intermetallic La₂Au₄Zn₃Cd [C222] by LDA (remark: doubtful: it includes the strain energy of another functional's geometry) => enthalpy of formation -0.5 eV/atom
intermetallic ZrAgGa [I4mm] by OFR2 => enthalpy of formation -0.3 eV/atom
strontium nickel silicide SrNi₂Si [R3̄m] by r²SCAN => enthalpy of formation -0.5 eV/atom
Sn₆Se₂Te₃S [C2] by SevenNet-l3i5 (machine-learned potential) => enthalpy of formation -0.3 eV/atom
cadmium aluminum selenide Cd₂Al₂Se₅ [P3̄m1] by SCAN (remark: doubtful: it includes the strain energy of another functional's geometry) => enthalpy of formation -0.8 eV/atom
Nb2AgC [R-3m] by RPA@r2SCAN => enthalpy of formation -0.3 eV/atom
magnesium mercury zinc selenide MgHgZn₃Se₅ [R3m] by PET-MAD-S 1.6 (machine-learned potential) => enthalpy of formation -0.8 eV/atom
ZnZrN2 [I-42d] by r²SCAN => enthalpy of formation -1.0 eV/atom
thallium selenide Tl₂Se₃ [C2/c] by PET-MAD-S 1.6 (machine-learned potential) => enthalpy of formation -0.1 eV/atom
barium gallium vanadium oxide Ba₂GaVO₆ [Fm3̄m] by LDA => enthalpy of formation -2.8 eV/atom
Na₃TaS₂Se₂ [Fmm2] by r2SCAN+rVV10 => enthalpy of formation -1.3 eV/atom
AlLa2 [P4/mmm] by r²SCAN => enthalpy of formation -0.2 eV/atom
Ti3Ir [Immm] by r²SCAN => enthalpy of formation -0.6 eV/atom
FeIn2 [Fmmm] by LDA (remark: not the ground state; doubtful: it includes the strain energy of another functional's geometry) => enthalpy of formation 0.1 eV/atom
hafnium zirconium aluminum carbide HfZr₂AlC₄ [Pmmm] by r²SCAN => enthalpy of formation -0.6 eV/atom
Li₂Sr₂PSb [P6̄m2] by PBEsol => enthalpy of formation -0.9 eV/atom